First-principles data

Within r²SCAN, Zr3Co3Zn2Hg (Amm2, No. 38) (remark: doubtful: the reference from which the result counts may be unsound) is found to have an excess enthalpy over a mechanical mixture of P-62m ZrCoZn and P-62m ZrCoHg of -17.53 meV/atom.